First-principles data

Q: What does HSE06-D3//r2SCAN+rVV10 give for SnCl4 adsorbed on the α-quartz SiO2 (0001) surface (9.7 geminal silanols nm⁻²) (molecular adsorbate, areal density 0.70 nm⁻²) (remark: the same calculation in r2SCAN+rVV10 missed its lab check)?
A: The adsorption energy E_ads (negative = exothermic) is -0.61 eV.

Q: What does vdW-DF2 give for CoCp(CO)2 adsorbed on Mo(110), with half a layer of O in threefold hollows (2×1) (molecular adsorbate, areal density 0.89 nm⁻²) (remark: not checked against measurements)?
A: The adsorption energy E_ads (negative = exothermic) is -0.25 eV.

Q: What does r2SCAN+rVV10 give for the N2H4/Ge(100) adsorption system, bare p(2×2) substrate with buckled dimers (molecular adsorbate, areal density 0.78 nm⁻²) (remark: this method missed its lab check)?
A: The adsorption energy E_ads (negative = exothermic) is -1.45 eV.

Task: estimate the rev-vdW-DF2 result for NbCl5 on an initially clean (100) surface of TiN (molecular adsorbate, areal density 0.86 nm⁻²) (remark: the same calculation in r2SCAN+rVV10 missed its lab check).
Answer: adsorption energy E_ads (negative = exothermic) -4.57 eV